| crystal | space group | system | theory | result |
|---|---|---|---|---|
| GeSi5 | Pm | - | PBEsol | lattice constant a 6.695 Å; lattice constant b 3.870 Å; lattice constant c 9.470 Å; density 2.884 g/cm³; mean distance to the nearest neighbour 2.359 Å; β of the conventional cell 90.03 ° |
| boron nitride (BN) | Cmc21, no. 36 | under +1.6% of biaxial strain in the (11-20) plane | PBEsol | lattice constant a 2.535 Å; lattice constant b 4.474 Å; lattice constant c 4.273 Å |
| Cu2GaInO4 | Pmma, no. 51 | - | r2SCAN | lattice constant a 11.48 Å; lattice constant b 3.129 Å; lattice constant c 5.465 Å |
| AlGa3N2P2 | P3m1, no. 156 | lead dopant on an aluminum site (Pb_Al), 1 in 4 | PBEsol | lattice constant a 3.548 Å; lattice constant c 11.57 Å; mean distance from the doped site to its 4 nearest neighbours 2.363 Å; change in volume per atom 3.877 % |